Calculated properties

hydroxylated monoclinic HfO2(-111) surface (2.3 terminal OH/nm², 2.3 bridging OH/nm²), C atom (in C6H14O3V; bonded to 3 H and C; one of 4 alike) of the adsorbed product of the step O-H* + VO(OiPr)3 → O-VO(OiPr)2* + iPrOH, coverage 0.76 per nm² by r²SCAN ΔSCF on r²SCAN+rVV10 geometries (remark: its lab check passed, but had no case like this; the product may have lower forms) → core-level C 1s binding energy (from the vacuum level of the adsorbate-free surface, calibrated to one measured line) 289.63 eV
bare Co(0001) surface, C atom (bonded to 3 F and C) of intact adsorbed CF3COOH, coverage 1.19 per nm² by RPBE ΔSCF on r²SCAN+rVV10 geometries (remark: its lab check passed, but had no case like this) → core-level C 1s binding energy (from the Fermi level, calibrated to one measured line) 291.27 eV
(0001) surface of ruthenium with every fcc hollow occupied by one hydrogen atom, C atom (in a molecule with no bond to the surface; bonded to H and 2 C; one of 4 alike) of intact adsorbed benzotriazole, coverage 0.99 per nm² by r²SCAN ΔSCF on r²SCAN+rVV10 geometries (remark: its lab check passed, but had no case like this; a charge-transfer final state, so the main line may lie higher) → core-level C 1s binding energy (from the Fermi level, calibrated to one measured line) 284.21 eV
amorphous Al2O3 with 7.2 OH per nm², C atom (bonded to 3 H and C; one of 8 alike) of intact adsorbed Ti(OiPr)4, coverage 0.45 per nm² by HSE06 ΔSCF on r²SCAN+rVV10 geometries (remark: its lab check passed, but had no case like this; one small patch, and a learned potential made the glass; the surface is metastable, as it has a lower form; a bond of the surface opens) → core-level C 1s binding energy (from the vacuum level of the adsorbate-free surface, calibrated to one measured line) 290.15 eV
bare cubic TaN(100), distorted, C atom (bonded to H, 2 C and Mg; one of 4 alike) of intact adsorbed MgCp2, coverage 0.65 per nm² by r²SCAN ΔSCF on r²SCAN+rVV10 geometries (remark: its lab check passed, but had no case like this; the thin slab distorts; the surface is metastable, as it has a lower form; partly dissociated, with a bond stretched by over 18%; the slab is probably too thin, so it may be 0.4 eV off) → core-level C 1s binding energy (from the Fermi level, calibrated to one measured line) 285.23 eV
(10-10) surface of β-Si3N4 with NH2 and NH coverages of 4.5 and 4.5 nm⁻², C atom (bonded to 3 H and Ga; C-Ga 1.99 Å) of intact adsorbed GaMe3, coverage 0.76 per nm² by PBEsol ΔSCF on r²SCAN+rVV10 geometries (remark: its lab check passed, but had no case like this) → core-level C 1s binding energy (from the vacuum level of the adsorbate-free surface, calibrated to one measured line) 287.63 eV
hydroxylated monoclinic ZrO2(-111) surface (4.5 bridging OH/nm²), C atom (bonded to 3 H and C; one of 2 alike) of intact adsorbed ZnEt2, coverage 0.75 per nm² by PBEsol ΔSCF on r²SCAN+rVV10 geometries (remark: its lab check passed, but had no case like this; a bond of the surface opens) → core-level C 1s binding energy (from the vacuum level of the adsorbate-free surface, calibrated to one measured line) 288.98 eV
(101) surface of α-cristobalite SiO2 with a single-silanol density of 4.9 nm⁻², C atom (in C10H10O3Y; bonded to H, 2 C and Y; C-C 1.40 Å, C-Y 2.64 Å) of the adsorbed product of the step O-Y(C5H5)2* + O3 → O-Y(C5H5)(C5H5O3)* (earlier: YCp3 binds at O-H and loses Cp as CpH), coverage 0.61 per nm² by r²SCAN ΔSCF on r²SCAN+rVV10 geometries (remark: its lab check passed, but had no case like this; the product may have lower forms) → core-level C 1s binding energy (from the vacuum level of the adsorbate-free surface, calibrated to one measured line) 290.29 eV
hydroxylated h-La2O3(0001) with 10.0 OH nm⁻², C atom (in C5H7O2; bonded to O and 2 C; one of 2 alike) of reacted acetylacetone (enol) (split into C5H7O2 (on La) and H (on O)), coverage 0.83 per nm² by PBEsol ΔSCF on r²SCAN+rVV10 geometries (remark: its lab check passed, but had no case like this; one of several forms of this termination; the surface is metastable, as it has a lower form; other products may be lower; a little less sure, as it converged slowly) → core-level C 1s binding energy (from the vacuum level of the adsorbate-free surface, calibrated to one measured line) 290.84 eV
hydrogen-passivated Si0.5Ge0.5(100)-2×1 surface (one H on each dimer atom), C atom (in C4H13N2Si; bonded to 3 H and N; one of 4 alike) of the adsorbed product of the step Si-H* + SiH(NMe2)3 → Si-SiH(NMe2)2* + HNMe2, coverage 0.82 per nm² by PBEsol ΔSCF on r²SCAN+rVV10 geometries (remark: its lab check passed, but had no case like this; one random arrangement of the alloy; the product may have lower forms) → core-level C 1s binding energy (from the vacuum level of the adsorbate-free surface, calibrated to one measured line) 290.36 eV
bare Cu(111) surface, C atom (in C4O4W; bonded to O and W; one of 2 alike) of the adsorbed product of the step W(CO)5* → W(CO)4* + CO* (earlier: W(CO)6 dissociates at its bond to CO), coverage 1.14 per nm² by PBEsol ΔSCF on r²SCAN+rVV10 geometries (remark: its lab check passed, but had no case like this; the product may have lower forms) → core-level C 1s binding energy (from the Fermi level, calibrated to one measured line) 285.51 eV
bare (101) surface of anatase TiO2, C atom (in C2H6N; bonded to 3 H and N; one of 4 alike) of the adsorbed product of the step Hf(NMe2)3* → Hf(NMe2)2* + NMe2* (earlier: Hf(NMe2)4 dissociates at its bond to NMe2), coverage 0.86 per nm² by HSE06 ΔSCF on r²SCAN+rVV10 geometries (remark: its lab check passed, but had no case like this; the product may have lower forms) → core-level C 1s binding energy (from the vacuum level of the adsorbate-free surface, calibrated to one measured line) 290.58 eV
clean TiN(100) slab, C atom (bonded to 3 H and C) of intact adsorbed Si(nPr)(OMe)3, coverage 0.56 per nm² by r²SCAN ΔSCF on r²SCAN+rVV10 geometries (remark: its lab check passed, but had no case like this; the hole is probably overscreened in this small cell) → core-level C 1s binding energy (from the Fermi level, calibrated to one measured line) 286.28 eV
Si(100)-(2×1), with one F on each dimer atom, C atom (bonded to 3 H and N; C-N 1.47 Å; one of 3 alike) of intact adsorbed HfCp(NMe2)3, coverage 0.85 per nm² by PBEsol ΔSCF on r²SCAN+rVV10 geometries (remark: its lab check passed, but had no case like this; partly dissociated, with a bond stretched by over 18%; at best metastable, as a reacted form is lower) → core-level C 1s binding energy (from the vacuum level of the adsorbate-free surface, calibrated to one measured line) 291.20 eV
clean AlN(10-10) slab, C atom (in C4H12N2Sn; bonded to 3 H and N; C-N 1.47 Å; one of 2 alike) of reacted Sn(NMe2)4 (split into C4H12N2Sn (on Al and N), C2H6N (on Al and N) and C2H6N (on Al)), coverage 0.59 per nm² by r²SCAN ΔSCF on r²SCAN+rVV10 geometries (remark: its lab check passed, but had no case like this; other products may be lower) → core-level C 1s binding energy (from the vacuum level of the adsorbate-free surface, calibrated to one measured line) 290.29 eV
bare Ir(111) surface, C atom (bonded to 3 H and Al; C-Al 1.98 Å) of intact adsorbed AlHMe2, coverage 0.98 per nm² by PBEsol ΔSCF on r²SCAN+rVV10 geometries (remark: its lab check passed, but had no case like this; at best metastable, as a reacted form is lower) → core-level C 1s binding energy (from the Fermi level, calibrated to one measured line) 283.06 eV